DFT results

Task: estimate the PBEsol result for K2AgRuF6 [Fm-3m].
Answer: electronic DOS in a window of about ±0.2 eV centered on the Fermi energy 0.761 states/eV per atom, spin polarisation in the vicinity of the Fermi level -99.99 % and maximum local spin moment 0.824 μ_B

Task: estimate the r2SCAN result for A7 Sb (biaxially strained by -2% in the (10$\bar{1}$0) plane) (remark: doubtful).
Answer: electronic DOS in a window of about ±0.2 eV centered on the Fermi energy 0.065 states/eV per atom

Task: estimate the PBE result for Ta$_{2}$Nb$_{3}$N$_{5}$ [P$\bar{6}$m2] (biaxially strained by -1.2% in the (0001) plane).
Answer: electronic DOS in a window of about ±0.2 eV centered on the Fermi energy 0.075 states/eV per atom

Task: estimate the LDA result for GaVS$_{2}$Se$_{2}$ [P2/m].
Answer: electronic DOS in a window of about ±0.2 eV centered on the Fermi energy 0.578 states/eV per atom and maximum local spin moment 0.000 μ_B